DFT results

r2SCAN+rVV10 gives the reaction O-BCl2* + H2O2 → O-BCl(OOH)* + HCl (co-reactant's ligand exchange; following O-H* + BCl3 → O-BCl2* + HCl; the grafted B is bonded to one O of the surface) on (101) surface of α-cristobalite SiO2 with 4.9 Q³ silanols per nm² (computational cell spanning 1.63 nm^2) a slab HOMO energy vs. vacuum before reaction of -8.25 eV, a pre-reaction slab LUMO (vs. vacuum) of -1.65 eV and an out-of-plane dipole moment change per cell from the starting surface to the transition state (outward positive) of -0.45 e Å.